Calculated properties

Formula & Symmetry & Case & Functional & Remark & Isotropic component of the aluminum-27 hyperfine interaction [MHz] & Axial part b of the aluminum-27 hyperfine interaction (A∥ = A$_{iso}$ + 2b) [MHz] \\
\hline
wurtzite AlN & P63mc & Hf on Al's site next to S on N's site, charge 0, spin 1, about C3v symmetry, nucleus: Al with 4 N at 1.86 to 1.96 Å, 2.78 Å from the atom with the most spin, mean of 3 alike & r²SCAN on HSE06 geometries & the isotropic part lacks core polarization & 5.33 & 0.38 \\